| crystal | method | remark | result |
|---|---|---|---|
| cubic ZnS(110) on a cubic Y2O3(110) substrate | r2SCAN+rVV10 | - | work per unit area to separate the interface into two free surfaces 1.45 J/m^2; smallest cross-interface atomic separation 1.94 Å; interfacial dipole 2.52 eV |
| D8m V5Si3(110) on a trigonal Sb2Te(0001) substrate | r2SCAN+rVV10 | - | work per unit area to separate the interface into two free surfaces 2.36 J/m^2; smallest cross-interface atomic separation 2.60 Å; interfacial contact potential -0.06 eV |
| P63/mmc Er(10-11) on C2/c Y2GeO5(10-1) | r2SCAN+rVV10 | this method failed a lab check: work of separation | work per unit area to separate the interface into two free surfaces 2.69 J/m^2 |
| hexagonal HfB2(11-20) on a triclinic HfZrO4(101) [baddeleyite (-101)] substrate | r2SCAN+rVV10 | this method failed a lab check: work of separation | work per unit area to separate the interface into two free surfaces 3.17 J/m^2 |
| tetragonal ZrSiSe(001) on a tetragonal CdZnTe2(100) [zincblende (110)] substrate | r2SCAN+rVV10 | this method failed a lab check: work of separation | work per unit area to separate the interface into two free surfaces 0.24 J/m^2 |
| Fm-3m VN(100) on Cmcm ScGe2(010) | r2SCAN+rVV10 | - | work per unit area to separate the interface into two free surfaces 1.64 J/m^2; smallest cross-interface atomic separation 2.22 Å; interfacial contact potential 0.93 eV |
| I4/mmm Hf3Te2(001) on Cmcm ZrSi2(010) | r2SCAN+rVV10 | - | work per unit area to separate the interface into two free surfaces 1.84 J/m^2; smallest cross-interface atomic separation 2.95 Å; interfacial contact potential 0.79 eV |
| hexagonal AlN(11-20) on an orthorhombic Ag2BaSnSe4(001) substrate | r2SCAN+rVV10 | - | work per unit area to separate the interface into two free surfaces 0.76 J/m^2; smallest cross-interface atomic separation 2.29 Å; interfacial dipole 0.09 eV |